First-principles data

With DFT (r2SCAN), we obtain for Au2Gd [I4/mmm] a reflectance (450 nm) of 48 %, a reflectance (550 nm) of 48 %, a reflectance (633 nm) of 47 % and a reflectance (650 nm) of 48 %.